4H-SiC [P63mc], Mg on Si's site next to Ti on Si's site, 4H polytype, charge -2, C1 symmetry, local vibrational mode: the 5th highest of 5, mostly of atoms other than the defect's Mg, in a phonon gap by r²SCAN (remark: its lab check passed, but had no case like this) => harmonic wavenumber shift Δν̃ of the ²⁶Mg-labelled defect relative to the ²⁴Mg defect -1.7 cm-1, ¹²C→¹³C isotope shift of the harmonic frequency for one C atom 2.08 Å from the defect's Mg -16.3 cm-1